Calculated properties

| Compound | Case | Theory | Remark | Ionization potential [eV] |
|---|---|---|---|---|
| WS2 | sheet | PBE | - | 5.71 |
| GaSbBr6 | 2D form, +1.5% in-plane biaxial strain | HSE06@PBE | - | 7.28 |
| ordered GaSe0.25S0.75 | 2D form, in-plane uniaxial ε = +1.6%, ⊥ shortest lattice translation | PBEsol | doubtful | 6.12 |
| GeSb2STe3 | 2D form, in-plane uniaxial ε = -1.5%, ⊥ shortest lattice translation | r²SCAN | doubtful | 5.01 |
| BSb | 2D form, +2.4% in-plane biaxial strain | r²SCAN | - | 4.78 |
| CdI2 | sheet | HSE06 | - | 7.30 |
| SnO | 2D form, +1% in-plane biaxial strain | PBE | - | 5.30 |
| InS | sheet, +1.6% uniaxial strain in its plane, at right angles to a shortest lattice vector | PBE+D2 | - | 6.32 |
| ordered Sn0.5Ge0.5Se1.25S0.75 | 2D form, -1.2% in-plane biaxial strain | LDA | doubtful | 6.07 |
| ordered W0.5Mo0.5Se2 | 2D form, in-plane uniaxial ε = +0.75%, ⊥ shortest lattice translation | PBE | - | 5.25 |
| Ge2NI | sheet | PW91 | - | 5.21 |
| Hf2SnTiS8 | sheet | r²SCAN | - | 6.60 |
| ordered Hf0.5Zr0.5S1.5Se0.5 | 2D form | PBEsol | - | 6.05 |
| W2MoS6 | 2D form | LDA | - | 6.02 |
| AgBiPCl | 2D form, +1% in-plane biaxial strain | rSCAN | doubtful | 4.22 |
| As2Te3 | 2D form, -1.5% uniaxial strain along the shortest lattice vector | PBEsol | - | 4.66 |
| Sb3GaSe4Te2 | sheet, +1% biaxial strain in its plane | PBEsol | doubtful | 5.08 |
| SnTiO3 | sheet, on the lattice of SnHfO3 | PBEsol | - | 5.19 |
| GaTe | 2D form, in-plane uniaxial ε = +3%, ⊥ shortest lattice translation | r²SCAN | - | 5.47 |
| ordered PbS0.5Se0.5 | 2D form | PBEsol | doubtful | 4.32 |
| In5GaSe6 | 2D form, +1.2% in-plane biaxial strain | HSE06@PBE | - | 6.34 |
| Bi2Te2Se | 2D form | PBE | - | 5.45 |
| SiPS3 | sheet | optB86b-vdW | - | 5.62 |
| ordered GeS0.25Se0.25Te0.5 | 2D form, +2% in-plane biaxial strain | PBE | doubtful | 4.66 |
| HfSn2S5Se | 2D form, -1.2% in-plane biaxial strain | WC | doubtful | 5.98 |
| GeBiInTe4 | sheet, +2.4% uniaxial strain along a shortest lattice vector, other dimensions held | PBE | doubtful | 5.23 |
| InGaSe2 | sheet | r²SCAN | doubtful | 6.28 |
| Sn3Se5S | sheet | r2SCAN+rVV10 | doubtful | 6.34 |
| ordered W0.5Mo0.5S1.5Se0.5 | 2D form, in-plane uniaxial ε = -0.8%, ⊥ shortest lattice translation | LDA | doubtful | 6.13 |
| GeSnSe4 | sheet | PBE0@PBE | - | 6.69 |
| SnPtS4 | 2D form | LDA | - | 6.23 |
| ordered MoSe0.5Te1.5 | 2D form | r²SCAN | doubtful | 5.28 |